Task: estimate the HSE06 ΔSCF result for a Si atom (bonded to 3 C at 1.94 to 1.96 Å; 0.0 Å from the defect's centre; 0.2 Å into the 4H-SiC from the interface) at a Si dangling bond (backed by three C) (charge -1; 0.2 Å into the 4H-SiC from the interface) in a stack of SiO2 on 4H-SiC(1-100) (remark: atoms' shifts narrowly missed their lab check; one small model of the interface; the frozen core made Si's shifts 12% too large in test molecules).
Answer: ΔBE(Si 2p) vs. the interior average of defect-free 4H-SiC -2.39 eV

Q: What does HSE06 ΔSCF give for a Si atom (bonded to 2 O at 1.64 to 1.67 Å, 1 N at 1.79 Å and 1 Ga at 2.48 Å; 1.4 Å from the defect's centre; 1.1 Å into the amorphous SiO2 from the interface at the N face (000-1) of GaN) at an O vacancy (charge 0; 1.7 Å into the amorphous SiO2 from the interface at the N face (000-1) of GaN) in a stack of SiO2/GaN (polar faces) (remark: atoms' shifts narrowly missed their lab check; one small model of the interface; the frozen core made Si's shifts 12% too large in test molecules)?
A: The Si 2p core-electron binding energy shift (ΔCEBE), zeroed at the interior average of the amorphous SiO2 film without the defect is -1.04 eV.

Q: What does HSE06 ΔSCF on r2SCAN geometries give for the Be(C)–Si(C) pair in diamond (carbon) (charge 0, atom: Si with 6 C at 1.80 to 2.27 Å and 1 Be at 1.95 Å, part of the defect) (remark: such values missed their lab check; one k-point can split like atoms by about 0.3 eV; the frozen core may make Si's shifts 10 to 20% too large)?
A: The Si 2p XPS chemical shift vs. Si on the C site (q = 0) is 1.03 eV.

Q: What does PBEsol ΔSCF on HSE06 geometries give for a Si atom (bonded to 3 O at 1.62 to 1.65 Å and 1 Si at 2.58 Å; 1.3 Å from the defect's centre; 1.2 Å into the amorphous SiO2 from the interface) at an O vacancy (charge 0; 0.7 Å into the amorphous SiO2 from the interface) in a stack of SiO2/strained-Si0.5Ge0.5(001) (in-plane lattice constant of Si) (remark: atoms' shifts narrowly missed their lab check; one small model of the interface; the alloy is an ordered stand-in; the frozen core made Si's shifts 12% too large in test molecules; includes this model's interface dipole)?
A: The Si 2p core-level shift relative to the mean binding energy inside defect-free Si0.5Ge0.5 is 2.62 eV, the initial-state (IS) core-level shift ΔE_IS of Si 2p, with the mean binding energy inside the defect-free Si0.5Ge0.5 taken as zero is 1.61 eV and the core-hole relaxation part of the Si 2p chemical shift with respect to the mean line inside the defect-free Si0.5Ge0.5 is 1.01 eV.

Task: estimate the PBEsol ΔSCF on HSE06 geometries result for a Si atom (bonded to 3 O at 1.62 to 1.63 Å and 1 Si at 2.60 Å; 1.3 Å from the defect's centre; 3.5 Å into the amorphous SiO2 from the interface) at an O vacancy (charge 0; 3.4 Å into the amorphous SiO2 from the interface) in a stack of monoclinic HfO2(001) on amorphous SiO2 (remark: atoms' shifts narrowly missed their lab check; one small model of the interface; the frozen core made Si's shifts 12% too large in test molecules).
Answer: defect-induced shift in the Si 2p binding energy of the same atom -0.58 eV, initial-state contribution to the Si 2p core-level shift relative to the same atom without the defect 0.00 eV and Si 2p ΔBE, final-state part (with defect minus without, same atom) -0.58 eV

Task: estimate the HSE06 ΔSCF result for a Si atom (bonded to 3 O at 1.60 to 1.61 Å and 1 N at 1.73 Å; bonded to the added O; 0.8 Å into the amorphous SiO2 from the interface) at an N dangling bond (backed by two Si) with O in place of the N (charge 0; 0.1 Å into the amorphous SiO2 from the interface) in a stack of nitrided SiO2 film on the Si(110) substrate (remark: atoms' shifts narrowly missed their lab check; one small model of the interface; the frozen core made Si's shifts 12% too large in test molecules; includes this model's interface dipole).
Answer: Si 2p core-level shift relative to the mean binding energy inside defect-free Si 2.79 eV

Q: What does HSE06 ΔSCF give for a Si atom (bonded to 1 H at 1.61 Å and 3 Si at 2.34 to 2.38 Å; bonded to the added H; 4.6 Å into the Si from the interface) at interstitial H (charge +1; 5.4 Å into the Si from the interface) in a stack of Si4O5N2 on Si(001) (remark: atoms' shifts narrowly missed their lab check; one small model of the interface; the frozen core made Si's shifts 12% too large in test molecules)?
A: The Si 2p core-level shift relative to the mean binding energy inside defect-free Si is 1.20 eV.

Task: estimate the HSE06 ΔSCF result for a Si atom (bonded to 3 O at 1.71 Å and 1 Hf at 3.13 Å; 1.3 Å from the defect's centre; 1.6 Å into the amorphous SiO2 from the Si/SiO2 interface at the channel's upper face) at an O vacancy (charge 0; 2.2 Å into the amorphous SiO2 from the SiO2/HfO2 interface nearest the channel's upper face) in a stack of HfO2-on-SiO2 dielectric stack on the (110) surface of silicon (remark: atoms' shifts narrowly missed their lab check; one small model of the interface; the frozen core made Si's shifts 12% too large in test molecules).
Answer: defect-induced shift in the Si 2p binding energy of the same atom -1.20 eV

Task: estimate the HSE06 ΔSCF result for a Si atom (bonded to 4 N at 1.71 to 1.84 Å; 3.1 Å from the defect's centre; 6.9 Å into the amorphous Si3N4 from the other interface) at an N vacancy (charge -2; spin moment 1 μB; 4.6 Å into the amorphous Si3N4 from the interface) in a stack of SiO2 over Si3N4 (remark: atoms' shifts narrowly missed their lab check; one small model of the interface; the mean of any spin-split line; atoms move off their sites; the frozen core made Si's shifts 12% too large in test molecules).
Answer: Si 2p core-electron binding energy shift (ΔCEBE), zeroed at the interior average of the amorphous Si3N4 film without the defect -0.77 eV

Task: estimate the r2SCAN ΔSCF on HSE06 geometries result for a Si atom (bonded to 4 O at 1.53 to 1.78 Å; 2.6 Å from the defect's centre; 3.3 Å into the amorphous SiO2 from the interface) at an O vacancy (charge +2; 3.0 Å into the amorphous SiO2 from the interface) in a stack of (100)-oriented orthorhombic Hf0.5Zr0.5O2 on amorphous SiO2 (remark: atoms' shifts narrowly missed their lab check; one small model of the interface; the alloy is an ordered stand-in; the frozen core made Si's shifts 12% too large in test molecules).
Answer: defect-induced shift in the Si 2p binding energy of the same atom 1.96 eV